Relaxed structures from a DFT study of Ru(acac)3 adsorbed on Ru(10-15) precovered with 5.9 NH per nm²

They can include metastable forms and reference structures, such as a clean host or a free molecule. Learned potentials proposed many of the starting structures, and made any amorphous part.

A slab (C15H31N10O6Ru101), relaxed in rev-vdW-DF2 with the first 50 atoms held:
163
Lattice="14.2115 0 0 -6.4626 11.9131 0 0 0 27.5" pbc="T T F"
Ru 7.378 0.919 6
Ru 6.086 3.301 6
Ru 4.793 5.684 6
Ru 3.501 8.067 6
Ru 2.208 10.449 6
Ru 0.273 0.148 6.134
Ru -1.02 2.53 6.134
Ru -2.312 4.913 6.134
Ru -3.605 7.296 6.134
Ru -4.897 9.678 6.134
Ru 4.793 1.058 6.803
Ru 3.501 3.441 6.803
Ru 2.208 5.824 6.803
Ru 0.916 8.206 6.803
Ru -0.377 10.589 6.803
Ru 11.899 0.287 6.937
Ru 10.607 2.67 6.937
Ru 9.314 5.053 6.937
Ru 8.022 7.435 6.937
Ru 6.729 9.818 6.937
Ru 2.208 1.198 7.607
Ru 0.916 3.581 7.607
Ru -0.377 5.963 7.607
Ru -1.669 8.346 7.607
Ru -2.962 10.729 7.607
Ru 9.314 0.427 7.741
Ru 8.022 2.81 7.741
Ru 6.729 5.192 7.741
Ru 5.437 7.575 7.741
Ru 4.144 9.957 7.741
Ru -0.377 1.338 8.41
Ru -1.669 3.72 8.41
Ru -2.962 6.103 8.41
Ru -4.254 8.485 8.41
Ru -5.547 10.868 8.41
Ru 6.729 0.567 8.544
Ru 5.437 2.949 8.544
Ru 4.144 5.332 8.544
Ru 2.852 7.714 8.544
Ru 1.559 10.097 8.544
Ru 11.25 1.477 9.214
Ru 9.957 3.86 9.214
Ru 8.665 6.242 9.214
Ru 7.372 8.625 9.214
Ru 6.08 11.008 9.214
Ru 4.144 0.706 9.348
Ru 2.852 3.089 9.348
Ru 1.559 5.471 9.348
Ru 0.267 7.854 9.348
Ru -1.026 10.237 9.348
Ru 8.69 1.626 10.018
Ru 7.376 4.01 10.022
Ru 6.076 6.383 10.01
Ru 4.801 8.777 10.029
Ru 3.496 11.15 10.004
Ru 1.569 0.868 10.136
Ru 0.251 3.228 10.088
Ru -1.034 5.594 10.108
Ru -2.314 7.993 10.126
Ru -3.597 10.38 10.137
Ru 6.059 1.754 10.781
Ru 4.775 4.128 10.76
Ru 3.504 6.511 10.769
Ru 2.196 8.908 10.795
Ru 0.926 11.285 10.802
Ru 10.609 5.743 10.946
Ru 9.322 8.137 10.93
Ru 13.219 1.002 10.956
Ru 11.872 3.353 10.98
Ru 8.022 10.53 10.961
Ru 3.47 1.891 11.596
Ru 2.169 4.221 11.586
Ru 0.888 6.596 11.559
Ru -1.714 11.406 11.633
Ru -0.417 9.012 11.653
Ru 10.587 1.157 11.752
Ru 9.269 3.505 11.762
Ru 8.064 5.862 11.797
Ru 6.7 8.323 11.801
Ru 5.449 10.629 11.83
Ru 0.923 2.066 12.324
Ru -0.372 4.402 12.294
Ru -2.925 9.226 12.347
Ru -1.587 6.79 12.355
Ru -4.237 11.618 12.383
Ru 7.885 1.323 12.528
Ru 6.637 3.608 12.515
Ru 4.032 8.292 12.539
Ru 5.313 5.945 12.609
Ru 2.777 10.732 12.646
N 6.957 6.883 13.142
Ru 12.617 2.25 13.151
Ru 11.312 4.559 13.226
Ru 2.78 6.187 13.214
Ru 10.023 6.978 13.184
Ru 8.727 9.329 13.17
N 4.392 11.703 13.177
Ru 7.493 11.737 13.228
N 6.715 9.798 13.35
Ru 5.412 1.313 13.374
Ru 4.058 3.77 13.395
N 9.289 5.049 13.361
Ru 1.575 8.524 13.392
Ru 0.368 11.048 13.352
N -0.457 8.066 13.54
N 5.775 4.6 14.026
H 11.112 0.051 14.139
H 7.297 7.035 14.103
N -3.822 8.728 14.091
H 8.734 4.813 14.193
H 6.195 9.504 14.186
N 7.117 0.875 14.34
N 3.204 7.778 14.348
H -0.979 8.555 14.283
N 1.845 10.238 14.403
O 2.708 0.22 14.485
O 2.55 3.122 14.736
Ru 1.213 1.559 14.831
O 11.343 2.082 14.79
C 3.989 0.446 14.926
O -0.423 2.823 15.041
H 6.062 4.777 14.995
H -3.469 8.98 15.02
H -1.893 10.284 14.972
C 11.013 3.327 15.132
H 0.849 5.312 15.14
H 8.887 2.988 15.233
O 14.109 0.101 15.325
H 7.45 0.998 15.305
C 3.764 3.017 15.343
H 3.502 7.974 15.31
C 4.458 1.732 15.352
C -2.176 4.333 15.384
H 2.152 10.432 15.365
C -0.792 3.991 15.454
C -1.935 11.147 15.655
C 9.689 3.424 15.852
H -2.475 5.255 15.887
H 5.433 10.767 15.89
C 0.236 4.936 15.986
H 5.281 1.698 16.075
H 9.44 4.46 16.128
H -0.928 11.324 16.058
H 6.714 9.571 16.233
H 3.611 4.964 16.25
C 4.002 3.965 16.493
H -0.225 5.796 16.489
H -2.616 10.899 16.493
C 7.308 11.61 16.516
C 6.271 10.527 16.564
H 5.076 4.046 16.725
H 0.923 4.406 16.661
H 9.758 2.834 16.783
O 1.699 1.796 16.873
H 3.491 3.585 17.392
H 5.884 10.393 17.582
C 0.125 0.185 17.693
C 1.141 1.158 17.827
H 7.494 11.662 18.616
C 1.643 1.506 19.209
H 2.725 1.311 19.265
H 1.498 2.582 19.392
H 1.135 0.937 19.997

A slab (C15H31N10O6Ru101), relaxed in rev-vdW-DF2 with the first 50 atoms held:
163
Lattice="14.2115 0 0 -6.4626 11.9131 0 0 0 27.5" pbc="T T F"
Ru 7.378 0.919 6
Ru 6.086 3.301 6
Ru 4.793 5.684 6
Ru 3.501 8.067 6
Ru 2.208 10.449 6
Ru 0.273 0.148 6.134
Ru -1.02 2.53 6.134
Ru -2.312 4.913 6.134
Ru -3.605 7.296 6.134
Ru -4.897 9.678 6.134
Ru 4.793 1.058 6.803
Ru 3.501 3.441 6.803
Ru 2.208 5.824 6.803
Ru 0.916 8.206 6.803
Ru -0.377 10.589 6.803
Ru 11.899 0.287 6.937
Ru 10.607 2.67 6.937
Ru 9.314 5.053 6.937
Ru 8.022 7.435 6.937
Ru 6.729 9.818 6.937
Ru 2.208 1.198 7.607
Ru 0.916 3.581 7.607
Ru -0.377 5.963 7.607
Ru -1.669 8.346 7.607
Ru -2.962 10.729 7.607
Ru 9.314 0.427 7.741
Ru 8.022 2.81 7.741
Ru 6.729 5.192 7.741
Ru 5.437 7.575 7.741
Ru 4.144 9.957 7.741
Ru -0.377 1.338 8.41
Ru -1.669 3.72 8.41
Ru -2.962 6.103 8.41
Ru -4.254 8.485 8.41
Ru -5.547 10.868 8.41
Ru 6.729 0.567 8.544
Ru 5.437 2.949 8.544
Ru 4.144 5.332 8.544
Ru 2.852 7.714 8.544
Ru 1.559 10.097 8.544
Ru 11.25 1.477 9.214
Ru 9.957 3.86 9.214
Ru 8.665 6.242 9.214
Ru 7.372 8.625 9.214
Ru 6.08 11.008 9.214
Ru 4.144 0.706 9.348
Ru 2.852 3.089 9.348
Ru 1.559 5.471 9.348
Ru 0.267 7.854 9.348
Ru -1.026 10.237 9.348
Ru 8.685 1.631 10.021
Ru 7.377 4.009 10.025
Ru 6.076 6.385 10.012
Ru 4.803 8.772 10.025
Ru 3.489 11.146 10.007
Ru 1.572 0.87 10.138
Ru 0.255 3.23 10.089
Ru -1.027 5.594 10.105
Ru -2.318 7.994 10.126
Ru -3.592 10.383 10.143
Ru 6.061 1.753 10.785
Ru 4.779 4.129 10.762
Ru 3.507 6.509 10.777
Ru 2.182 8.903 10.794
Ru 0.906 11.278 10.804
Ru 10.601 5.737 10.941
Ru 9.322 8.136 10.931
Ru 13.221 1.004 10.956
Ru 11.879 3.36 10.973
Ru 8.027 10.53 10.961
Ru 3.478 1.889 11.6
Ru 2.174 4.231 11.593
Ru 0.897 6.604 11.571
Ru -0.413 9.012 11.643
Ru -1.696 11.402 11.64
Ru 10.593 1.162 11.748
Ru 9.277 3.509 11.758
Ru 8.063 5.862 11.796
Ru 6.7 8.323 11.801
Ru 5.458 10.631 11.839
Ru 0.926 2.069 12.324
Ru -0.369 4.405 12.295
Ru -1.594 6.777 12.342
Ru -2.917 9.23 12.351
Ru -4.234 11.622 12.384
Ru 7.878 1.274 12.528
Ru 6.642 3.603 12.521
Ru 3.995 8.323 12.534
Ru 2.814 10.775 12.512
Ru 5.317 5.946 12.617
Ru 12.617 2.254 13.149
N 6.958 6.882 13.143
Ru 11.313 4.56 13.221
Ru 2.798 6.205 13.242
Ru 10.024 6.975 13.184
Ru 8.728 9.332 13.17
N 4.397 11.708 13.182
Ru 7.497 11.741 13.23
Ru 5.435 1.301 13.393
Ru 4.067 3.767 13.396
N 9.289 5.047 13.36
Ru 1.556 8.514 13.429
N 6.716 9.799 13.351
Ru 0.41 11.009 13.387
N -0.477 8.04 13.483
N 5.783 4.594 14.031
H 11.1 0.073 14.144
H 7.301 7.033 14.103
N -3.823 8.725 14.085
H 8.737 4.81 14.192
H 6.198 9.508 14.188
H -0.905 8.541 14.277
N 7.15 0.834 14.364
N 3.216 7.852 14.355
O 2.707 0.239 14.482
O 2.555 3.132 14.736
Ru 1.213 1.574 14.83
O 11.351 2.085 14.794
N 1.002 9.839 14.801
C 3.976 0.452 14.958
O -0.422 2.838 15.041
H 6.065 4.765 15.004
H -3.455 8.977 15.008
C 11.015 3.327 15.137
H 0.846 5.327 15.134
H -1.958 10.276 15.105
H 8.889 2.981 15.228
O 14.11 0.115 15.325
H 7.474 0.991 15.327
C 3.768 3.026 15.345
H 3.545 8.036 15.309
C 4.459 1.739 15.361
C -2.181 4.34 15.382
C -0.794 4.005 15.451
H 1.665 10.127 15.537
C -2.002 11.168 15.743
C 9.687 3.42 15.85
H -2.485 5.261 15.884
H 5.43 10.786 15.897
C 0.229 4.956 15.98
H 5.276 1.703 16.09
H 9.435 4.455 16.127
H 3.619 4.977 16.245
H 6.712 9.587 16.226
H -1.001 11.323 16.163
C 4.006 3.978 16.492
H -0.233 5.819 16.475
C 7.309 11.623 16.516
C 6.271 10.542 16.565
H -2.72 10.983 16.566
H 5.078 4.055 16.73
H 0.915 4.431 16.661
H 9.755 2.829 16.78
O 1.701 1.81 16.87
H 3.488 3.602 17.39
H 5.891 10.403 17.583
C 0.129 0.198 17.692
C 1.147 1.169 17.825
H 7.5 11.674 18.616
C 1.658 1.509 19.205
H 2.74 1.31 19.252
H 1.519 2.585 19.393
H 1.154 0.939 19.994

A slab (C15H31N10O6Ru101), relaxed in rev-vdW-DF2 with the first 50 atoms held:
163
Lattice="14.2115 0 0 -6.4626 11.9131 0 0 0 27.5" pbc="T T F"
Ru 7.378 0.919 6
Ru 6.086 3.301 6
Ru 4.793 5.684 6
Ru 3.501 8.067 6
Ru 2.208 10.449 6
Ru 0.273 0.148 6.134
Ru -1.02 2.53 6.134
Ru -2.312 4.913 6.134
Ru -3.605 7.296 6.134
Ru -4.897 9.678 6.134
Ru 4.793 1.058 6.803
Ru 3.501 3.441 6.803
Ru 2.208 5.824 6.803
Ru 0.916 8.206 6.803
Ru -0.377 10.589 6.803
Ru 11.899 0.287 6.937
Ru 10.607 2.67 6.937
Ru 9.314 5.053 6.937
Ru 8.022 7.435 6.937
Ru 6.729 9.818 6.937
Ru 2.208 1.198 7.607
Ru 0.916 3.581 7.607
Ru -0.377 5.963 7.607
Ru -1.669 8.346 7.607
Ru -2.962 10.729 7.607
Ru 9.314 0.427 7.741
Ru 8.022 2.81 7.741
Ru 6.729 5.192 7.741
Ru 5.437 7.575 7.741
Ru 4.144 9.957 7.741
Ru -0.377 1.338 8.41
Ru -1.669 3.72 8.41
Ru -2.962 6.103 8.41
Ru -4.254 8.485 8.41
Ru -5.547 10.868 8.41
Ru 6.729 0.567 8.544
Ru 5.437 2.949 8.544
Ru 4.144 5.332 8.544
Ru 2.852 7.714 8.544
Ru 1.559 10.097 8.544
Ru 11.25 1.477 9.214
Ru 9.957 3.86 9.214
Ru 8.665 6.242 9.214
Ru 7.372 8.625 9.214
Ru 6.08 11.008 9.214
Ru 4.144 0.706 9.348
Ru 2.852 3.089 9.348
Ru 1.559 5.471 9.348
Ru 0.267 7.854 9.348
Ru -1.026 10.237 9.348
Ru 7.384 4.002 10.021
Ru 6.079 6.398 9.996
Ru 4.809 8.785 10.022
Ru 3.493 11.145 10.005
Ru 8.669 1.605 10.056
Ru 0.279 3.213 10.137
Ru -1.018 5.628 10.121
Ru 1.557 0.84 10.152
Ru -2.32 8.004 10.178
Ru -3.583 10.361 10.163
Ru 6.07 1.758 10.744
Ru 4.799 4.141 10.765
Ru 3.496 6.517 10.792
Ru 2.195 8.912 10.771
Ru 0.905 11.291 10.767
Ru 13.197 0.976 10.929
Ru 11.889 3.377 10.935
Ru 10.605 5.726 10.943
Ru 9.325 8.146 10.931
Ru 8.047 10.521 10.956
Ru 3.492 1.852 11.542
Ru 2.149 4.288 11.637
Ru 0.87 6.641 11.617
Ru -0.42 9.021 11.615
Ru -1.689 11.401 11.604
Ru 9.3 3.511 11.725
Ru 7.93 5.848 11.747
Ru 10.593 1.187 11.812
Ru 6.702 8.272 11.826
Ru 5.471 10.612 11.816
Ru -0.41 4.453 12.303
Ru -1.698 6.781 12.375
Ru -4.203 11.562 12.377
Ru 1.039 2.093 12.461
Ru 6.674 3.607 12.525
Ru 5.392 5.906 12.529
Ru 4.013 8.392 12.51
Ru -2.89 9.18 12.506
Ru 2.721 10.762 12.589
Ru 7.917 1.258 12.662
Ru 9.892 6.861 13.077
N 4.398 11.621 13.139
Ru 12.624 2.2 13.159
Ru 4.104 3.829 13.212
Ru 11.263 4.549 13.242
Ru 1.584 8.492 13.228
Ru 8.632 9.328 13.181
Ru 7.466 11.754 13.158
N 7.846 7.295 13.3
Ru 0.219 10.901 13.33
Ru 5.285 1.409 13.37
N 10.628 2.576 13.408
Ru 2.991 6.278 13.378
N 6.642 9.887 13.411
N 2.125 3.429 13.537
N 6.956 2.374 14.038
N 0.038 1.541 14.146
N 1.854 11.761 14.086
H 4.705 11.818 14.104
O 3.558 0.546 14.247
H 10.105 2.247 14.23
H 7.44 7.04 14.213
H 6.103 9.59 14.236
H 1.647 3.869 14.333
N 4.536 5.424 14.363
N 3.174 8.029 14.363
O -2.232 9.717 14.5
O -1.552 6.939 14.6
H 0.634 5.63 14.777
C -0.964 10.112 14.914
H 0.499 1.749 15.042
H 7.202 2.475 15.029
C -1.514 5.653 14.975
Ru -3.222 8.07 14.96
H 8.625 0.02 15.055
C 4.528 0.615 15.169
H 8.263 4.291 15.164
O 9.729 6.442 15.151
H 0.162 8.273 15.249
C -0.875 11.522 15.232
C 10.204 5.174 15.259
H 4.882 5.619 15.309
H 3.502 8.199 15.32
O -4.878 9.211 15.313
C -2.625 4.873 15.403
C -0.147 5.226 15.444
H -0.072 4.132 15.522
C 9.153 4.253 15.811
C -0.168 9.174 15.798
H 7.668 11.126 15.759
H 9.508 3.216 15.889
H 11.837 3.925 15.888
H -0.095 11.785 15.958
H 3.687 2.369 16.071
H 0.722 9.7 16.171
H 6.793 9.695 16.334
C 4.254 1.478 16.374
H 0.017 5.667 16.445
C 8.921 9.549 16.497
C 7.657 10.349 16.546
H -0.768 8.823 16.656
H 8.866 4.596 16.82
H 5.187 1.794 16.865
O -2.788 7.85 16.97
H 3.662 0.907 17.114
H 7.506 10.807 17.531
C -4.651 9.189 17.693
C -3.511 8.385 17.885
H -5.126 9.559 18.6
C -3.049 8.09 19.291
H -1.997 8.39 19.401
H -3.094 7.005 19.469
H -3.654 8.602 20.048

A slab (C15H31N10O6Ru101), relaxed in rev-vdW-DF2 with the first 50 atoms held:
163
Lattice="14.2115 0 0 -6.4626 11.9131 0 0 0 27.5" pbc="T T F"
Ru 7.378 0.919 6
Ru 6.086 3.301 6
Ru 4.793 5.684 6
Ru 3.501 8.067 6
Ru 2.208 10.449 6
Ru 0.273 0.148 6.134
Ru -1.02 2.53 6.134
Ru -2.312 4.913 6.134
Ru -3.605 7.296 6.134
Ru -4.897 9.678 6.134
Ru 4.793 1.058 6.803
Ru 3.501 3.441 6.803
Ru 2.208 5.824 6.803
Ru 0.916 8.206 6.803
Ru -0.377 10.589 6.803
Ru 11.899 0.287 6.937
Ru 10.607 2.67 6.937
Ru 9.314 5.053 6.937
Ru 8.022 7.435 6.937
Ru 6.729 9.818 6.937
Ru 2.208 1.198 7.607
Ru 0.916 3.581 7.607
Ru -0.377 5.963 7.607
Ru -1.669 8.346 7.607
Ru -2.962 10.729 7.607
Ru 9.314 0.427 7.741
Ru 8.022 2.81 7.741
Ru 6.729 5.192 7.741
Ru 5.437 7.575 7.741
Ru 4.144 9.957 7.741
Ru -0.377 1.338 8.41
Ru -1.669 3.72 8.41
Ru -2.962 6.103 8.41
Ru -4.254 8.485 8.41
Ru -5.547 10.868 8.41
Ru 6.729 0.567 8.544
Ru 5.437 2.949 8.544
Ru 4.144 5.332 8.544
Ru 2.852 7.714 8.544
Ru 1.559 10.097 8.544
Ru 11.25 1.477 9.214
Ru 9.957 3.86 9.214
Ru 8.665 6.242 9.214
Ru 7.372 8.625 9.214
Ru 6.08 11.008 9.214
Ru 4.144 0.706 9.348
Ru 2.852 3.089 9.348
Ru 1.559 5.471 9.348
Ru 0.267 7.854 9.348
Ru -1.026 10.237 9.348
Ru 8.655 1.612 10.016
Ru 7.377 3.996 10.03
Ru 6.067 6.384 9.996
Ru 4.812 8.765 10.042
Ru 3.482 11.16 10.01
Ru 1.578 0.856 10.124
Ru 0.278 3.238 10.14
Ru -1.02 5.608 10.143
Ru -2.302 7.998 10.142
Ru -3.591 10.376 10.136
Ru 6.086 1.738 10.797
Ru 4.785 4.152 10.767
Ru 3.478 6.509 10.793
Ru 2.198 8.893 10.759
Ru 0.905 11.297 10.765
Ru 13.18 0.986 10.921
Ru 11.904 3.369 10.941
Ru 10.587 5.744 10.93
Ru 9.32 8.139 10.932
Ru 7.988 10.496 10.945
Ru 2.183 4.252 11.62
Ru 0.867 6.63 11.613
Ru -0.413 9.021 11.63
Ru -1.699 11.437 11.643
Ru 3.46 1.875 11.651
Ru 10.624 1.105 11.839
Ru 6.72 8.315 11.794
Ru 5.448 10.656 11.763
Ru 9.304 3.542 11.855
Ru 8.042 5.89 11.868
Ru 0.974 2.055 12.379
Ru -0.269 4.476 12.361
Ru -1.601 6.837 12.409
Ru -2.867 9.232 12.37
Ru -4.177 11.611 12.355
Ru 6.6 3.578 12.47
Ru 5.339 6.016 12.49
Ru 4.051 8.398 12.532
Ru 2.734 10.697 12.516
Ru 7.855 1.131 12.572
N 9.469 2.045 13.193
Ru 12.617 2.147 13.248
Ru 4.139 3.825 13.249
N 6.928 6.92 13.225
Ru 1.548 8.513 13.217
Ru 8.722 9.376 13.197
N 11.768 0.153 13.323
Ru 5.43 1.438 13.342
Ru 11.285 4.637 13.252
Ru 10.055 6.954 13.267
Ru 0.194 10.91 13.296
Ru 7.404 11.738 13.259
N 9.179 4.987 13.372
Ru 2.851 6.079 13.365
N -1.267 3.923 14.001
N 0.104 1.576 14.137
N -3.829 8.729 14.059
N 3.155 9.424 14.056
N -5.121 11.113 14.051
H 9.803 2.215 14.153
N -2.466 6.365 14.181
H 7.261 7.085 14.184
H 4.817 11.806 14.189
H 8.706 4.738 14.25
H -0.868 4.148 14.913
H 0.561 1.82 15.028
H -3.424 8.976 14.975
H 3.449 9.6 15.025
H -4.713 11.384 14.952
H -2.149 6.555 15.139
O 4.563 4.472 15.19
H -0.441 8.149 15.174
O -0.486 10.852 15.232
C 3.799 5.631 15.304
H 8.075 0.616 15.35
O 5.892 1.961 15.43
Ru 3.963 2.545 15.469
H 5.528 6.918 15.469
C 2.386 5.531 15.592
O 3.747 0.51 15.675
O 2.023 3.134 15.725
C 1.657 4.349 15.906
H 8.658 2.161 16.019
H 1.931 6.445 15.986
C 4.58 6.729 15.986
H 4.002 7.663 16.003
C -1.102 10.013 15.99
C 8.029 1.277 16.23
C -0.475 8.652 16.162
H -0.184 5.42 16.368
C 6.62 1.723 16.479
H 0.57 8.768 16.494
H -0.255 3.628 16.639
C -2.981 11.579 16.592
C 0.375 4.528 16.688
C -2.287 10.339 16.672
H -1.019 8.024 16.883
H 4.8 6.426 17.027
H 8.443 0.768 17.109
H 1.855 0.879 17.317
H -2.661 9.612 17.397
O 3.935 2.727 17.539
C -4.071 11.878 17.599
H 0.639 4.673 17.75
H -4.775 11.034 17.671
C 6.192 1.939 17.795
C 4.957 2.438 18.255
H 2.825 0.112 18.601
H 6.934 1.723 18.564
C 4.776 2.689 19.734
H 4.729 3.775 19.913
H 3.819 2.265 20.069
H 5.594 2.269 20.332

A slab (C15H31N10O6Ru101, net moment 0.6 μB), relaxed in rev-vdW-DF2 with the first 50 atoms held:
163
Lattice="14.2115 0 0 -6.4626 11.9131 0 0 0 27.5" pbc="T T F"
Ru 7.378 0.919 6
Ru 6.086 3.301 6
Ru 4.793 5.684 6
Ru 3.501 8.067 6
Ru 2.208 10.449 6
Ru 0.273 0.148 6.134
Ru -1.02 2.53 6.134
Ru -2.312 4.913 6.134
Ru -3.605 7.296 6.134
Ru -4.897 9.678 6.134
Ru 4.793 1.058 6.803
Ru 3.501 3.441 6.803
Ru 2.208 5.824 6.803
Ru 0.916 8.206 6.803
Ru -0.377 10.589 6.803
Ru 11.899 0.287 6.937
Ru 10.607 2.67 6.937
Ru 9.314 5.053 6.937
Ru 8.022 7.435 6.937
Ru 6.729 9.818 6.937
Ru 2.208 1.198 7.607
Ru 0.916 3.581 7.607
Ru -0.377 5.963 7.607
Ru -1.669 8.346 7.607
Ru -2.962 10.729 7.607
Ru 9.314 0.427 7.741
Ru 8.022 2.81 7.741
Ru 6.729 5.192 7.741
Ru 5.437 7.575 7.741
Ru 4.144 9.957 7.741
Ru -0.377 1.338 8.41
Ru -1.669 3.72 8.41
Ru -2.962 6.103 8.41
Ru -4.254 8.485 8.41
Ru -5.547 10.868 8.41
Ru 6.729 0.567 8.544
Ru 5.437 2.949 8.544
Ru 4.144 5.332 8.544
Ru 2.852 7.714 8.544
Ru 1.559 10.097 8.544
Ru 11.25 1.477 9.214
Ru 9.957 3.86 9.214
Ru 8.665 6.242 9.214
Ru 7.372 8.625 9.214
Ru 6.08 11.008 9.214
Ru 4.144 0.706 9.348
Ru 2.852 3.089 9.348
Ru 1.559 5.471 9.348
Ru 0.267 7.854 9.348
Ru -1.026 10.237 9.348
Ru 8.68 1.637 10.018
Ru 7.379 3.993 9.993
Ru 6.097 6.391 10.033
Ru 4.786 8.772 10.005
Ru 3.515 11.131 10.012
Ru 1.575 0.831 10.143
Ru 0.267 3.239 10.12
Ru -1.022 5.613 10.129
Ru -2.298 7.988 10.118
Ru -3.626 10.393 10.132
Ru 6.081 1.76 10.791
Ru 4.791 4.13 10.788
Ru 3.481 6.529 10.779
Ru 2.2 8.899 10.813
Ru 0.895 11.284 10.774
Ru 13.168 0.97 10.933
Ru 11.864 3.353 10.935
Ru 10.607 5.764 10.919
Ru 9.278 8.119 10.939
Ru 8.028 10.526 10.936
Ru 3.464 1.887 11.606
Ru 2.141 4.233 11.613
Ru 0.858 6.637 11.612
Ru -0.423 9.027 11.624
Ru -1.737 11.385 11.6
Ru 10.563 1.093 11.744
Ru 9.356 3.473 11.795
Ru 8.001 5.91 11.825
Ru 6.749 8.236 11.829
Ru 5.413 10.684 11.826
Ru 0.904 2.046 12.313
Ru -2.962 9.178 12.303
Ru -0.31 4.423 12.369
Ru -1.627 6.854 12.358
Ru -4.156 11.628 12.379
Ru 7.978 1.209 12.462
Ru 5.318 5.967 12.479
Ru 2.699 10.802 12.53
Ru 4.027 8.312 12.629
Ru 6.601 3.569 12.656
Ru 12.541 2.162 13.178
N 8.295 4.431 13.193
Ru 11.37 4.607 13.202
Ru 2.821 6.169 13.227
Ru 9.98 7.017 13.195
N 5.658 9.227 13.189
Ru 8.767 9.324 13.212
Ru 0.276 10.951 13.24
Ru 7.4 11.793 13.206
Ru 5.455 1.392 13.25
Ru 4.158 3.805 13.27
N 11.848 0.271 13.384
N 7.985 7.433 13.424
Ru 1.621 8.614 13.451
N -1.194 3.845 14.088
N -2.582 6.41 14.09
N -5.141 11.113 14.053
H 11.304 0 14.21
H 8.588 4.623 14.158
H 5.982 9.385 14.152
H 7.468 7.144 14.265
N 1.883 10.451 14.341
N 5.65 3.04 14.392
N 3.228 7.76 14.386
H -1.984 9.16 14.828
H 0.954 5.45 14.91
H -0.397 7.418 14.904
H -0.787 4.002 15.016
H -2.235 6.626 15.033
H -4.732 11.343 14.965
H -1.226 10.777 15.057
H 3.542 7.944 15.349
H 2.224 10.604 15.304
H 5.938 3.176 15.367
C 0.235 7.921 15.639
C -1.466 9.804 15.554
C 1.293 5.644 15.943
H 5.654 10.823 15.865
H 2.323 5.284 16.077
C -0.224 9.181 16.121
H 11.047 0.259 16.34
C 1.195 7.099 16.305
H -2.149 10.063 16.38
H 0.652 5.065 16.633
C 5.219 11.361 16.726
O 0.337 9.864 17.04
O 3.205 10.19 17.129
O 1.981 7.479 17.234
H 6.053 11.795 17.29
C 4.393 10.426 17.57
Ru 1.814 9.218 18.244
C 4.966 9.869 18.725
H 5.996 10.153 18.936
O 0.405 8.268 19.31
O 1.668 10.924 19.271
O 3.154 8.554 19.573
C 4.369 8.967 19.622
H 7.103 1.286 20.18
H -1.96 7.593 20.27
C -0.188 8.798 20.318
C 0.889 11.074 20.283
H 5.209 7.306 20.68
C 5.174 8.402 20.764
H 6.197 8.794 20.784
C 0.019 10.101 20.804
C 7.414 0.527 20.915
C -1.189 7.897 20.994
H 8.453 0.757 21.195
H -0.686 6.98 21.335
H 4.675 8.636 21.716
H -0.573 10.395 21.669
H 6.774 0.604 21.801
H -1.673 8.382 21.85
